| Compound | Space group | Method | E$_f$ [eV/atom] | expt. |
|---|---|---|---|---|
| Zr2Be2Hg | P4/mbm | DFT-r2SCAN | -0.30 | - |
| CuHgS$_2$ | I$\bar{4}$2d | DFT-HSE06 | -0.12 | - |
| RuGa$_{12}$ | Im$\bar{3}$m | DFT-r2SCAN | -0.05 | - |
| RbGeIO6 | P312 | DFT-r2SCAN | -1.15 | - |
| NaPtGaO4 | Imma | DFT-r2SCAN | -1.33 | - |
| AcMg$_4$Tl$_2$ | P4$_2$/mnm | DFT-r2SCAN | -0.25 | - |
| Dy$_6$IrO$_{12}$ | R$\bar{3}$ | DFT-r2SCAN | -3.29 | - |
| HfRu$_3$B | Pm$\bar{3}$m | DFT-r2SCAN | -0.52 | - |
| LaRuSi3 | I4mm | DFT-PBEsol | -0.77 | - |
| Nd5AsTe4 | R-3m | r²SCAN+rVV10 | -1.74 | - |
| HfAu$_2$Zn | Fm$\bar{3}$m | DFT-r2SCAN | -0.46 | - |
| BaGdCuO2(BO3) | P4bm | DFT-r2SCAN | -2.72 | - |
| KNbWO$_6$ | Ima2 | DFT-r2SCAN | -2.61 | - |
| RbAu$_3$Cd$_5$ | Cmcm | DFT-r2SCAN | -0.22 | - |
| LuCuS$_2$ | P3m1 | r²SCANh | -1.61 | - |
| FeZn$_2$ | Cmcm | DFT-r2SCAN | -0.02 | - |
| Sn$_3$Te$_4$ | R$\bar{3}$m | r²SCAN+rVV10 | -0.25 | - |
| MgNiF$_6$ | Fm$\bar{3}$m | DFT-r2SCAN | -2.45 | - |
| Na2CuO2 | Cmc21 | DFT-r2SCAN | -1.23 | - |
| Sr$_5$Nb$_4$O$_{15}$ | P$\bar{3}$c1 | DFT-r2SCAN | -3.21 | - |
| TiGe2O6 | P42/mnm | DFT-HSE06 | -2.16 | - |
| Zn$_2$SiSe$_4$ | I$\bar{4}$2m | r²SCAN+rVV10 | -0.68 | - |
| Ba4MnTiO8 | Cmmm | r²SCAN+U | -2.97 | - |
| Hf4BN3 | R-3m | DFT-r2SCAN | -1.62 | - |
| La2IrAu | P21/m | DFT-r2SCAN | -0.88 | - |
| 4H-SnSe2 | P63mc | optB86b-vdW | -0.34 | SnSe2 (P-3m1): formation enthalpy -124.7 kJ/mol (298 K) |
| Hf6ON | R-3 | optB86b-vdW | -1.24 | - |
| Ba$_2$Ag$_2$Te$_3$ | C2/m | r²SCAN+rVV10 | -1.23 | - |
| Mg$_8$V$_5$O$_{16}$ | P1 | DFT-r2SCAN | -2.80 | - |
| ZrMoSi | Pnma | DFT-r2SCAN | -0.76 | - |
| Sc$_4$C$_2$S | Cmcm | DFT-r2SCAN | -1.09 | - |
| HfSnO$_4$ | Cmmm | PBE0 | -2.65 | - |